DFT results

A surface Ga atom (bonded to 3 As, and to O of the adsorbate; 0.6 Å below the adsorbate-free surface's top heavy atom) beside intact adsorbed MeOH on clean (110)-oriented In0.5Ga0.5As surface (θ = 0.69 nm⁻²) was studied in r²SCAN+rVV10 (remark: the alloy is an ordered stand-in), where its distance from Ga to its nearest bonded As neighbour equals 2.45 angstrom, its longest Ga–As bond equals 2.46 angstrom and its interatomic distance of the Ga-O bond (substrate to adsorbate) equals 2.10 angstrom.